At the rSCAN level, triclinic CaMg2Al2Se6 (P1, #1) (remark: doubtful: it includes the strain energy of another functional's geometry) shows a ΔH_mix relative to Mg3Al2Se6 (R3) and Ca3Al2Se6 (R3) of 17.93 meV/atom.